DFT-r2SCAN predicts that Tb6Pt4Sn3 (I4/mcm) (remark: 4f moments left out) has a size of the spin polarisation at Fermi level of 6 %.